Q: What does PET-OMAD-S (machine-learned potential) give for Cu3AgIn (Cm) (at 10 GPa) (remark: doubtful: it relaxed to a cell whose proportions differ from the given one's by over 8%; without LO-TO splitting)?
A: The highest phonon wavenumber at q = 0 (without LO–TO splitting) is 227 cm⁻¹.

Task: estimate the HSE03 result for ordered Ga<sub>0.4</sub>Al<sub>0.6</sub>As (Cm).
Answer: theoretical band gap E<sub>g</sub> 1.93 eV

Task: estimate the PBEsol+SOC result for As1 Cs1 P2 Zn4 (P4/mmm).
Answer: formation energy -0.29 eV per atom

Q: What does r2SCAN give for ordered Mg<sub>0.75</sub>Cd<sub>0.25</sub>Te<sub>0.25</sub>S<sub>0.75</sub> (R3m)?
A: The ε(0) is 7.4.

Task: estimate the PET-MAD-S 1.6 (machine-learned potential) result for Cs2GeP2 (Ibam) (-3.6% biaxial strain in the (100) plane, other dimensions held).
Answer: strain energy 19.23 meV atom⁻¹ and mean in-plane stress (negative in compression) -2.691 GPa

Task: estimate the sX-LDA result for Gd3 O1 Sc1 (Pm-3m) (remark: not the ground state).
Answer: highest spin moment of any atom 7.195 μB

Q: What does r2SCAN+D3(BJ) give for Ba1 Hf1 La2 O6 (R3)?
A: The formation energy is -3.57 eV per atom.

Task: estimate the HSE06 result for Pt1 W1 (P4/nmm).
Answer: C<sub>13</sub> 209.9 GPa, C<sub>33</sub> 470.1 GPa, C<sub>44</sub> 76.16 GPa, ν<sub>H</sub> 0.349, aggregate compressional wave velocity V<sub>P</sub> 4.595 km s⁻¹ and v<sub>t</sub> (polycrystal) 2.211 km s⁻¹

Task: estimate the r2SCAN+rVV10 result for Co1 Cu1 Si2 Sr2 (P-4m2).
Answer: formation energy -0.34 eV per atom

Task: estimate the HSE06 result for Ir3 Ni1 (Pm-3m) (remark: doubtful).
Answer: cell volume per atom 13.5 Å3/atom

Task: estimate the rigid-ion Morse (force field) result for Ca2SnO4 (Pbam) (+3% biaxial strain in the (001) plane, other dimensions held) (remark: without LO-TO splitting).
Answer: highest phonon wavenumber at q = 0 (without LO–TO splitting) 681 cm⁻¹

Q: What does HSE06 give for C1 Hf1 S1 Zr1 (P-6m2)?
A: The formation energy is -1.52 eV per atom.

Task: estimate the r2SCAN+SOC result for Pt3 V2 Zn1 (P4/mmm).
Answer: DOS near E<sub>F</sub> (about ±0.4 eV) 0.620 states/eV per atom

Q: What does GAM give for In4 N2 P1 Sb1 (P3m1)?
A: The cell volume per atom is 23.6 Å3/atom.

Task: estimate the r2SCAN+SOC result for Al1 Ga5 N6 (P3m1).
Answer: cell volume per atom 11.2 Å3/atom

Q: What does r2SCAN give for Cu1 Ga1 Rh1 Ti1 (F-43m) ((111) in-plane biaxial strain of -1.2%) (remark: without LO-TO splitting)?
A: The highest phonon wavenumber at q = 0 (without LO–TO splitting) is 252 cm⁻¹.

Task: estimate the HSE06 result for Au2 Cu1 Sc3 (P4/mmm).
Answer: theoretical band gap E<sub>g</sub> 0.00 eV

Task: estimate the r2SCAN result for In3 Ir2 Ti1 Zr2 (Amm2).
Answer: cell volume per atom 19.3 Å3/atom

Task: estimate the r2SCAN+D4 result for Sr6Mg3Zn2Cu (Cmmm) (remark: doubtful: it includes the strain energy of another functional's geometry).
Answer: Sr<sub>2</sub>MgZn–Sr<sub>2</sub>MgCu mixing energy (P4/mmm endmembers as reference) 2.659 meV atom⁻¹

Task: estimate the r2SCAN result for Bi2 O7 Sr2 (Imma) ((010) in-plane biaxial strain of -0.5%).
Answer: cell volume per atom 15.1 Å3/atom

Task: estimate the PBEsol result for Ag1 Au3 Ni2 (P4/mmm).
Answer: cell volume per atom 14.7 Å3/atom

Q: What does HSE06 give for AlB2PAs2 (Imm2) (+2.4% uniaxial strain along [010])?
A: The theoretical band gap E<sub>g</sub> is 1.32 eV.

Task: estimate the HISS+SOC result for rock-salt LaO (Fm-3m) (+3% biaxial strain in the (001) plane).
Answer: DOS near E<sub>F</sub> (about ±0.2 eV) 0.416 states/eV per atom and Fermi-surface average of v<sub>F</sub> 8.808 10⁵ m/s

Q: What does SOGGA give for Ga5 Sn1 (Cmmm)?
A: The formation energy is -0.01 eV per atom.